PET-OMAD-S+D3(BJ) (machine-learned potential) predicts that CuPt-ordered AlGaAs2 (remark: without LO-TO splitting) has a highest Γ-point phonon frequency of 364 cm^-1. DFT-PBE gives Ga2NiLi (Fm-3m) (lattice parameters set to LiPtGa2 values) (remark: without LO-TO splitting) a highest Γ-point phonon frequency of 338 cm^-1. Stillinger-Weber (force field) predicts that CdHg2Se3 (Cm) (remark: without LO-TO splitting) has a highest Γ-point phonon frequency of 241 cm^-1. PET-OMat-S (machine-learned potential) gives Cu4CdO5 (Cm) (remark: without LO-TO splitting) a highest Γ-point phonon frequency of 451 cm^-1. DFT-PBEsol predicts that Be2ZnN2 (P-3m1) (remark: without LO-TO splitting) has a highest Γ-point phonon frequency of 699 cm^-1. PET-OMAD-S (machine-learned potential) gives Cd6Mg2S3Se5 (R3m) (remark: without LO-TO splitting) a highest Γ-point phonon frequency of 291 cm^-1. DFT-PBEsol gives gamma-titanium monohydride (P42/mmc) ((001) in-plane biaxial strain of +2.4%, no out-of-plane cell relaxation) (remark: without LO-TO splitting) a highest Γ-point phonon frequency of 1388 cm^-1. SevenNet-0 (machine-learned potential) predicts that GaAl2BN4 (P3m1) (remark: without LO-TO splitting) has a highest Γ-point phonon frequency of 1062 cm^-1.